Calculated properties

Cd2Si2P3Sb (space group C2); LDA; hole mass (harmonic mean over directions) 0.188 m_e
Be2SeS (space group Imma); rVV10; hole mass (harmonic mean over directions) 0.608 m_e; shear modulus (Hill average) 21.87 GPa; Young's modulus (Hill average) 53.19 GPa; highest zone-centre vibration of the computed cell 644.5 cm⁻¹; energy of mixing from BeSe and BeS in the P4/nmm structure 1.553 meV/atom; Poisson's ratio (Hill average) 0.216
Al2InN6Sc3 (space group No. 156); TASK; hole mass (harmonic mean over directions) 0.685 m_e
half-Heusler GeIrNb; optB88-vdW (remark: doubtful); hole mass (harmonic mean over directions) 0.381 m_e
MgCdHgS3 (space group P-4m2); r2SCAN; hole mass (harmonic mean over directions) 0.469 m_e
O4PtSrZn (space group No. 10); PBEsol (remark: doubtful); hole mass (harmonic mean over directions) 1.087 m_e
Mg2ZnCd3Se3Te3 (space group Cm); rMS-RPBEl; hole mass (harmonic mean over directions) 0.270 m_e; energy of mixing from MgCdSeTe and ZnCdSeTe in the R3m structure 0.482 meV/atom
Cs6Ag3AuI2 (space group I4mm); AM05; hole mass (harmonic mean over directions) 0.244 m_e; energy of mixing from Cs3Au2I and Cs3Ag2I in the P4/mmm structure 1.658 meV/atom
GeH6K2 (space group No. 225); LDA; hole mass (harmonic mean over directions) 0.666 m_e; shear modulus (Hill average) 13.59 GPa; Young's modulus (Hill average) 34.43 GPa; elastic constant C11 39.61 GPa; elastic constant C12 17.15 GPa
Ba2F6Mg (space group No. 164); WC; hole mass (harmonic mean over directions) 1.620 m_e
AsBi2Se2 (space group No. 12); r2SCAN (remark: doubtful: the gap is so narrow that the bands may be inverted); hole mass (harmonic mean over directions) 0.316 m_e
NaLi3Se2 (space group P-4m2); rMGGAC; hole mass (harmonic mean over directions) 0.825 m_e